{"formula": "Sn5B2O13", "sg": "P2", "xc": "r²SCAN", "net magnetic moment [μB/atom]": 0.00}
{"formula": "Li2Ta5Os3Ir3Al2Sn3", "sg": "C2", "case": "(42-1) surface", "xc": "r²SCAN", "remark": "may be polar", "surface energy [J/m2]": 2.20}
{"formula": "SrZn3O4", "sg": "Cmc21", "xc": "r2SCAN+rVV10", "bulk modulus [GPa]": 123}
{"formula": "Ti3Al2O2N4(0001) slab", "sg": "R-3m, #166", "case": "slab: large", "xc": "RPBE", "adsorption energy of H by RPBE [eV]": 0.43}